A Bi substitutional (Bi(Ta)) in Ta (space group Im-3m) was studied in r2SCAN, where its net Bader charge of bismuth equals -0.86 e, its μ(Bi) equals 0 μ_B, its defect relaxation volume equals 6.3 Å3 and its minimum Bi-Ta distance equals 2.98 Å.

An additional atom of bismuth in N5Ta4 (space group I4/m) (having taken the site of one Ta, which it pushed off) was studied in r2SCAN, where its net Bader charge of bismuth equals 1.72 e, its μ(Bi) equals 0 μ_B, its defect relaxation volume equals 21.7 Å3 and its minimum Bi-N distance equals 2.14 Å.

Within r2SCAN, Bi replacing Nb (Bi(Nb)) in NNb2 (space group P-31m) is found to have a net Bader charge of bismuth of -0.07 e, a μ(Bi) of 0 μ_B, a defect relaxation volume of 8.7 Å3, a minimum Bi-N distance of 2.39 Å and a minimum Bi-Nb distance of 2.93 Å.